Calculated properties

## a-Zr0.37La0.36Hf0.27O1.56N0.173
r2SCAN+rVV10 results
remark: a learned potential made the glass; this method failed its lab check; its conductivities tend to be low
vibrational thermal conductivity at 100 K in the Allen–Feldman model: 0.405 W/mK
vibrational thermal conductivity at 150 K in the Allen–Feldman model: 0.550 W/mK
vibrational thermal conductivity at 200 K in the Allen–Feldman model: 0.654 W/mK
vibrational thermal conductivity at 250 K in the Allen–Feldman model: 0.727 W/mK
vibrational thermal conductivity at 400 K in the Allen–Feldman model: 0.837 W/mK
vibrational thermal conductivity at 500 K in the Allen–Feldman model: 0.869 W/mK

## amorphous 68.2HfO2·9.1Al2O3·18.2ZrO2·4.5La2O3
r2SCAN+rVV10 results
remark: a learned potential made the glass; this method failed its lab check; its conductivities tend to be low
vibrational thermal conductivity at 100 K in the Allen–Feldman model: 0.390 W/mK
vibrational thermal conductivity at 150 K in the Allen–Feldman model: 0.548 W/mK
vibrational thermal conductivity at 200 K in the Allen–Feldman model: 0.671 W/mK
vibrational thermal conductivity at 250 K in the Allen–Feldman model: 0.762 W/mK
vibrational thermal conductivity at 400 K in the Allen–Feldman model: 0.911 W/mK
vibrational thermal conductivity at 500 K in the Allen–Feldman model: 0.957 W/mK

## amorphous 36.4Nb2O5·39.4HfO2·15.2Y2O3·9.1ZrO2
r2SCAN+rVV10 results
remark: a learned potential made the glass; this method failed its lab check; its conductivities tend to be low
vibrational thermal conductivity at 100 K in the Allen–Feldman model: 0.416 W/mK
vibrational thermal conductivity at 150 K in the Allen–Feldman model: 0.567 W/mK
vibrational thermal conductivity at 200 K in the Allen–Feldman model: 0.677 W/mK
vibrational thermal conductivity at 250 K in the Allen–Feldman model: 0.757 W/mK
vibrational thermal conductivity at 400 K in the Allen–Feldman model: 0.889 W/mK
vibrational thermal conductivity at 500 K in the Allen–Feldman model: 0.931 W/mK

## amorphous 66.7Al2O3·23.3MgO·10ZrO2
r2SCAN+rVV10 results
remark: a learned potential made the glass; this method failed its lab check; its conductivities tend to be low
vibrational thermal conductivity at 600 K in the Allen–Feldman model: 1.74 W/mK

## a-Si0.4Al0.31Hf0.29O1.581N0.176
r2SCAN+rVV10 results
remark: a learned potential made the glass; this method failed its lab check; its conductivities tend to be low
vibrational thermal conductivity at 100 K in the Allen–Feldman model: 0.352 W/mK
vibrational thermal conductivity at 150 K in the Allen–Feldman model: 0.498 W/mK
vibrational thermal conductivity at 200 K in the Allen–Feldman model: 0.608 W/mK
vibrational thermal conductivity at 250 K in the Allen–Feldman model: 0.690 W/mK
vibrational thermal conductivity at 400 K in the Allen–Feldman model: 0.836 W/mK
vibrational thermal conductivity at 500 K in the Allen–Feldman model: 0.887 W/mK

## a-Si22C46N14H18 (at.%, 2.382 g/cm3)
r2SCAN+rVV10 results
remark: a learned potential made the glass; this method failed its lab check; its conductivities tend to be low
vibrational thermal conductivity at 100 K in the Allen–Feldman model: 0.410 W/mK
vibrational thermal conductivity at 150 K in the Allen–Feldman model: 0.653 W/mK
vibrational thermal conductivity at 200 K in the Allen–Feldman model: 0.836 W/mK
vibrational thermal conductivity at 250 K in the Allen–Feldman model: 0.969 W/mK
vibrational thermal conductivity at 400 K in the Allen–Feldman model: 1.19 W/mK
vibrational thermal conductivity at 500 K in the Allen–Feldman model: 1.27 W/mK

## a-Ge24As30Te26S20
r2SCAN+rVV10 results
remark: a learned potential made the glass; this method failed its lab check; its conductivities tend to be low
vibrational thermal conductivity at 600 K in the Allen–Feldman model: 0.154 W/mK

## amorphous Zn71Sn29 oxide
r2SCAN+rVV10 results
remark: a learned potential made the glass; this method failed its lab check; its conductivities tend to be low
vibrational thermal conductivity at 600 K in the Allen–Feldman model: 0.914 W/mK

## a-Ge20Si14Sb20Te46
r2SCAN+rVV10 results
remark: a learned potential made the glass; this method failed its lab check; its conductivities tend to be low
vibrational thermal conductivity at 600 K in the Allen–Feldman model: 0.136 W/mK

## amorphous 69HfO2·31SiO2
r2SCAN+rVV10 results
remark: a learned potential made the glass; this method failed its lab check; its conductivities tend to be low
vibrational thermal conductivity at 600 K in the Allen–Feldman model: 0.797 W/mK

## amorphous 62.5MgO·25Al2O3·12.5SiO2
r2SCAN+rVV10 results
remark: a learned potential made the glass; this method failed its lab check; its conductivities tend to be low
vibrational thermal conductivity at 600 K in the Allen–Feldman model: 1.69 W/mK

## a-Ga12Ge26As31Se31
r2SCAN+rVV10 results
remark: a learned potential made the glass; this method failed its lab check; its conductivities tend to be low
vibrational thermal conductivity at 600 K in the Allen–Feldman model: 0.211 W/mK

## amorphous Ga63Zn37 oxide
r2SCAN+rVV10 results
remark: a learned potential made the glass; this method failed its lab check; its conductivities tend to be low
vibrational thermal conductivity at 100 K in the Allen–Feldman model: 0.473 W/mK
vibrational thermal conductivity at 150 K in the Allen–Feldman model: 0.613 W/mK
vibrational thermal conductivity at 200 K in the Allen–Feldman model: 0.703 W/mK
vibrational thermal conductivity at 250 K in the Allen–Feldman model: 0.765 W/mK
vibrational thermal conductivity at 400 K in the Allen–Feldman model: 0.861 W/mK
vibrational thermal conductivity at 500 K in the Allen–Feldman model: 0.891 W/mK

## amorphous Si70K30 oxide
r2SCAN+rVV10 results
remark: a learned potential made the glass; the cells have voids; this method failed its lab check; its conductivities tend to be low
vibrational thermal conductivity at 100 K in the Allen–Feldman model: 0.350 W/mK
vibrational thermal conductivity at 150 K in the Allen–Feldman model: 0.455 W/mK
vibrational thermal conductivity at 200 K in the Allen–Feldman model: 0.529 W/mK
vibrational thermal conductivity at 250 K in the Allen–Feldman model: 0.583 W/mK
vibrational thermal conductivity at 400 K in the Allen–Feldman model: 0.684 W/mK
vibrational thermal conductivity at 500 K in the Allen–Feldman model: 0.723 W/mK

## a-Hf0.53Y0.47O1.513N0.168
r2SCAN+rVV10 results
remark: a learned potential made the glass; this method failed its lab check; its conductivities tend to be low
vibrational thermal conductivity at 600 K in the Allen–Feldman model: 0.948 W/mK

## a-Zr0.54Hf0.38Ba0.08O0.768N0.768
r2SCAN+rVV10 results
remark: a learned potential made the glass; this method failed its lab check; its conductivities tend to be low
vibrational thermal conductivity at 100 K in the Allen–Feldman model: 0.403 W/mK
vibrational thermal conductivity at 150 K in the Allen–Feldman model: 0.552 W/mK
vibrational thermal conductivity at 200 K in the Allen–Feldman model: 0.663 W/mK
vibrational thermal conductivity at 250 K in the Allen–Feldman model: 0.743 W/mK
vibrational thermal conductivity at 400 K in the Allen–Feldman model: 0.872 W/mK
vibrational thermal conductivity at 500 K in the Allen–Feldman model: 0.911 W/mK

## amorphous 66.7SiO2·20K2O·13.3Na2O
r2SCAN+rVV10 results
remark: a learned potential made the glass; this method failed its lab check; its conductivities tend to be low
vibrational thermal conductivity at 600 K in the Allen–Feldman model: 0.707 W/mK

## a-Si11C76H13 (at.%, 2.675 g/cm3)
r2SCAN+rVV10 results
remark: a learned potential made the glass; this method failed its lab check; its conductivities tend to be low
vibrational thermal conductivity at 600 K in the Allen–Feldman model: 2.01 W/mK

## a-As27Te29Se17S27
r2SCAN+rVV10 results
remark: a learned potential made the glass; this method failed its lab check; its conductivities tend to be low
vibrational thermal conductivity at 100 K in the Allen–Feldman model: 0.125 W/mK
vibrational thermal conductivity at 150 K in the Allen–Feldman model: 0.131 W/mK
vibrational thermal conductivity at 200 K in the Allen–Feldman model: 0.133 W/mK
vibrational thermal conductivity at 250 K in the Allen–Feldman model: 0.135 W/mK
vibrational thermal conductivity at 400 K in the Allen–Feldman model: 0.136 W/mK
vibrational thermal conductivity at 500 K in the Allen–Feldman model: 0.137 W/mK

## amorphous Si94B6 oxide
r2SCAN+rVV10 results
remark: a learned potential made the glass; this method failed its lab check; its conductivities tend to be low
vibrational thermal conductivity at 600 K in the Allen–Feldman model: 1.15 W/mK

## amorphous 82.1SiO2·12.6GeO2·5.3Al2O3
r2SCAN+rVV10 results
remark: a learned potential made the glass; this method failed its lab check; its conductivities tend to be low
vibrational thermal conductivity at 100 K in the Allen–Feldman model: 0.434 W/mK
vibrational thermal conductivity at 150 K in the Allen–Feldman model: 0.590 W/mK
vibrational thermal conductivity at 200 K in the Allen–Feldman model: 0.696 W/mK
vibrational thermal conductivity at 250 K in the Allen–Feldman model: 0.772 W/mK
vibrational thermal conductivity at 400 K in the Allen–Feldman model: 0.909 W/mK
vibrational thermal conductivity at 500 K in the Allen–Feldman model: 0.959 W/mK

## a-Zr0.42Al0.3Hf0.28O1.586N0.176
r2SCAN+rVV10 results
remark: a learned potential made the glass; this method failed its lab check; its conductivities tend to be low
vibrational thermal conductivity at 100 K in the Allen–Feldman model: 0.422 W/mK
vibrational thermal conductivity at 150 K in the Allen–Feldman model: 0.613 W/mK
vibrational thermal conductivity at 200 K in the Allen–Feldman model: 0.759 W/mK
vibrational thermal conductivity at 250 K in the Allen–Feldman model: 0.866 W/mK
vibrational thermal conductivity at 400 K in the Allen–Feldman model: 1.04 W/mK
vibrational thermal conductivity at 500 K in the Allen–Feldman model: 1.10 W/mK

## a-Hf0.62Zr0.38O0.858N0.761
r2SCAN+rVV10 results
remark: a learned potential made the glass; this method failed its lab check; its conductivities tend to be low
vibrational thermal conductivity at 100 K in the Allen–Feldman model: 0.412 W/mK
vibrational thermal conductivity at 150 K in the Allen–Feldman model: 0.568 W/mK
vibrational thermal conductivity at 200 K in the Allen–Feldman model: 0.688 W/mK
vibrational thermal conductivity at 250 K in the Allen–Feldman model: 0.776 W/mK
vibrational thermal conductivity at 400 K in the Allen–Feldman model: 0.919 W/mK
vibrational thermal conductivity at 500 K in the Allen–Feldman model: 0.963 W/mK

## an amorphous solid of 5.0% H, 53.5% N, 41.5% Si by atoms, at 2.8 g/cm³
r2SCAN+rVV10 results
remark: a learned potential made the glass; this method failed its lab check; its conductivities tend to be low
vibrational thermal conductivity at 100 K in the Allen–Feldman model: 0.497 W/mK
vibrational thermal conductivity at 150 K in the Allen–Feldman model: 0.811 W/mK
vibrational thermal conductivity at 200 K in the Allen–Feldman model: 1.05 W/mK
vibrational thermal conductivity at 250 K in the Allen–Feldman model: 1.24 W/mK
vibrational thermal conductivity at 400 K in the Allen–Feldman model: 1.55 W/mK
vibrational thermal conductivity at 500 K in the Allen–Feldman model: 1.66 W/mK

## a-Si22C57H21 (at.%, 2.175 g/cm3)
r2SCAN+rVV10 results
remark: a learned potential made the glass; this method failed its lab check; its conductivities tend to be low
vibrational thermal conductivity at 600 K in the Allen–Feldman model: 1.03 W/mK

## amorphous 66.3ZnO·30.1SnO2·3.6Ga2O3
r2SCAN+rVV10 results
remark: a learned potential made the glass; this method failed its lab check; its conductivities tend to be low
vibrational thermal conductivity at 100 K in the Allen–Feldman model: 0.468 W/mK
vibrational thermal conductivity at 150 K in the Allen–Feldman model: 0.608 W/mK
vibrational thermal conductivity at 200 K in the Allen–Feldman model: 0.701 W/mK
vibrational thermal conductivity at 250 K in the Allen–Feldman model: 0.764 W/mK
vibrational thermal conductivity at 400 K in the Allen–Feldman model: 0.860 W/mK
vibrational thermal conductivity at 500 K in the Allen–Feldman model: 0.888 W/mK

## a-Al28.57Mg14.29O57.14
r2SCAN+rVV10 results
remark: a learned potential made the glass; this method failed its lab check; its conductivities tend to be low
vibrational thermal conductivity at 100 K in the Allen–Feldman model: 0.601 W/mK
vibrational thermal conductivity at 150 K in the Allen–Feldman model: 0.938 W/mK
vibrational thermal conductivity at 200 K in the Allen–Feldman model: 1.19 W/mK
vibrational thermal conductivity at 250 K in the Allen–Feldman model: 1.37 W/mK
vibrational thermal conductivity at 400 K in the Allen–Feldman model: 1.66 W/mK
vibrational thermal conductivity at 500 K in the Allen–Feldman model: 1.75 W/mK

## amorphous Si91La9 oxide
r2SCAN+rVV10 results
remark: a learned potential made the glass; the cells have voids; this method failed its lab check; its conductivities tend to be low
vibrational thermal conductivity at 600 K in the Allen–Feldman model: 1.06 W/mK

## amorphous As47Te53
r2SCAN+rVV10 results
remark: a learned potential made the glass; this method failed its lab check; its conductivities tend to be low
vibrational thermal conductivity at 600 K in the Allen–Feldman model: 0.131 W/mK

## 88SiO2–12TiO2 glass (mol%)
r2SCAN+rVV10 results
remark: a learned potential made the glass; the cells have voids; this method failed its lab check; its conductivities tend to be low
vibrational thermal conductivity at 600 K in the Allen–Feldman model: 1.09 W/mK

## a-Ag20Si23S57
r2SCAN+rVV10 results
remark: a learned potential made the glass; this method failed its lab check; its conductivities tend to be low
vibrational thermal conductivity at 100 K in the Allen–Feldman model: 0.191 W/mK
vibrational thermal conductivity at 150 K in the Allen–Feldman model: 0.222 W/mK
vibrational thermal conductivity at 200 K in the Allen–Feldman model: 0.239 W/mK
vibrational thermal conductivity at 250 K in the Allen–Feldman model: 0.249 W/mK
vibrational thermal conductivity at 400 K in the Allen–Feldman model: 0.263 W/mK
vibrational thermal conductivity at 500 K in the Allen–Feldman model: 0.267 W/mK

## a-Ge27Te23Se50
r2SCAN+rVV10 results
remark: a learned potential made the glass; this method failed its lab check; its conductivities tend to be low
vibrational thermal conductivity at 100 K in the Allen–Feldman model: 0.118 W/mK
vibrational thermal conductivity at 150 K in the Allen–Feldman model: 0.125 W/mK
vibrational thermal conductivity at 200 K in the Allen–Feldman model: 0.128 W/mK
vibrational thermal conductivity at 250 K in the Allen–Feldman model: 0.130 W/mK
vibrational thermal conductivity at 400 K in the Allen–Feldman model: 0.132 W/mK
vibrational thermal conductivity at 500 K in the Allen–Feldman model: 0.132 W/mK